Calculated properties

crystal	space group	system	theory	remark	result
V2MoO6	P42/mnm	(001) surface, 8.2 Å film	v2-sregTM	-	calculated VBM–CBM gap 0.0 eV
tetragonal Zn2HgSSe2	I-4m2	(100) slab, 4.0 Å film	hybrid DFT (HSE06)	-	conduction band minimum below the vacuum level 3.3 eV
TiCoAl4	Amm2	-	DFT (PBEsol)	-	volume 14 Å3/atom
cubic B4As3P	P-43m	-	LAK	-	direction-averaged hole mass mh (harmonic mean) 0.241 mₑ; median optical transition energy 6.317 eV; alloy formation enthalpy from the F-43m parent compounds BP and BAs 14.43 meV/atom
tetragonal CuAuZr	I4mm	-	MACE-MPA-0 (machine-learned potential)	-	bulk elastic modulus 136 GPa
hexagonal V2Zr3Ge3	P63/mcm	v_V (q = 0) center, 32-atom cell	DFT (r2SCAN)	-	mean density of states in a window of roughly ±0.4 eV centred on EF 0.583 states/eV per atom
InAl3AsSb3	Cm	-	HSEsol	-	calculated VBM–CBM gap 1.0 eV
YScMn2CSi2	Cm	-	PBEsol+DMFT	-	largest long-lived d-shell local moment in the paramagnetic state 0.879 Bohr magnetons; maximum equal-time d-shell moment 2.133 Bohr magnetons
BaRuIrAs2	I-4m2	-	PBEsol+DMFT	-	calculated VBM–CBM gap 0.0 eV
orthorhombic ZnCdO2	Pna21	(010) slab, 10.3 Å film	hybrid DFT (HSE06)	-	calculated direct gap Eg,dir 2.084 eV
triclinic ZrS2I2	P-1	V_I (q = 0) center (site 2 of 2), 30-atom cell	evGW0@r²SCAN	doubtful	calculated widest band gap in the vicinity of the Fermi level 1.272 eV
Co2P2O7	C2/m	(110) surface, 10.0 Å film	CHGNet 0.3.0 (machine-learned potential)	-	surface energy γ 0.2 J m⁻²